{"compound": "monoclinic C4Nb5Mo3", "space_group": "Cm, No. 8", "method": "optB86b-vdW", "remark": "doubtful: it includes the strain energy of another functional's geometry", "ΔE_mix vs. P-3m1 CMo2 and P-3m1 CNb2 [meV atom⁻¹]": -21.43}